Al2Ru4NbTi in R-3m, Nb-site Ta, 1/4 substitution; r²SCAN; energy of substitution -0.31 eV
cubic V3Si; r²SCAN; a 4.682 angstrom; density ρ 5.853 g/cm^3; average nearest-neighbour interatomic distance 2.410 angstrom; mean V–neighbor distance (14 nearest neighbors) 2.721 angstrom [experimental value: a = 4.712 Å, density = 5.73 g/cm³]
Ga2TeSe in P-3m1; PET-OMAD-S+D3(BJ) (machine-learned potential); average volume per atom 25.4 Å^3/atom
GaS in R-3m, sheet, 1 layer; SevenNet-0+D3(BJ) (machine-learned potential); energy of cleavage 0.29 J/m^2
In2SeS in Cm, nanosheet, N = 2 layers; PBE+D3(BJ); calculated energy gap 1.24 eV
Pb3Mg in P-6m2, (11-20) slab, film thickness 5.3 Å; PBEsol; work function 3.94 eV
ScInAl2N4 in P2/m, neutral Al-on-In antisite, 32-atom cell; PBE; average outward breathing displacement of the defect's nearest neighbours -0.136 angstrom; displacement d_max of the most displaced host atom 0.159 angstrom
L11 CuNi, (11-20) slab, film thickness 4.9 Å; PBEsol (remark: doubtful); density of states within about 0.2 eV of the Fermi energy 1.381 states/eV per atom
MoTiN2 in P-6m2, (11-20) slab, film thickness 7.1 Å; PBEsol; density of states within about 0.2 eV of the Fermi energy 0.651 states/eV per atom
trigonal NbLiO3; PBEsol; calculated energy gap 3.50 eV [experimental value: band gap = 4.0 eV (approximate)]
W2SeTe3 in P3m1, neutral Te on the Se site, simulation box of 24 atoms; PBE0; calculated width of the largest electronic gap close to E_F 1.897 eV; calculated ε(lowest unoccupied) − ε(highest occupied) 1.897 eV
NbTaTiHfB8 in Pmmm; PBEsol; density of states within about 0.4 eV of the Fermi energy 0.249 states/eV per atom; formation energy referenced to the Pmmm phases of Ti2TaNbB8 and Hf2TaNbB8 9.574 meV per atom
Bi2O2S in I4/mmm, O-site N, 1/10 substitution; PBE (remark: doubtful: it includes the strain energy of another functional's geometry); energy of substitution 4.01 eV
Sn3ZrS8 in R-3m, S-site P (next to 3 Sn), 1/16 substitution; PBE; total spin moment per cell 0.991 μB; largest single-site spin moment (m_max) 0.202 μB
GaAu in Pnma, Ga-site Si, dopant: Si, 6.25%; PBE (remark: doubtful: the k-mesh, or the interpolation on it, may be too coarse); density of states within about 0.4 eV of the Fermi energy 0.299 states/eV per atom
TaHfSi in Pnma, neutral vacant Si site, 24 atoms per supercell, pure elements as reference; PBE (remark: doubtful: it includes the strain energy of another functional's geometry); formation enthalpy 3.91 eV
hexagonal close-packed Y; r²SCAN; density of states within about 0.2 eV of the Fermi energy 1.810 states/eV per atom; ⟨v_F⟩ 2.829 10⁵ m/s
Ge13Si3 in Cm, neutral vacant Si site (site 1 of 2), 32-atom cell, Ge-rich growth conditions; PBEsol (remark: doubtful); formation enthalpy 2.26 eV
CrOCl, neutral vacant O site in a sheet, simulation box of 24 atoms; vdW-DF-C09; ionization potential 5.50 eV
MoW3S4Te2Se2 in Pm; r2SCAN+D3(BJ); mean Se–neighbor distance (3 nearest neighbors) 2.528 angstrom; mean Te–neighbor distance (3 nearest neighbors) 2.706 angstrom
ZnAgLaAs2 in P3m1; PBEsol; average volume per atom 22.0 Å^3/atom
NbTaNa2O6 in R-3, (11-20) slab, film thickness 5.5 Å; PBEsol; average nearest-neighbour interatomic distance 1.947 angstrom; film thickness (nucleus to nucleus) 4.666 angstrom; shortest interatomic distance 1.786 angstrom
FeB-type TiSi in Pnma, (100) slab, film thickness 13.1 Å; r2SCAN+rVV10; work function 2.95 eV
TaWS3Se in P3m1, Se-site As, 1/4 substitution; PBE+D3(BJ); energy of substitution 1.62 eV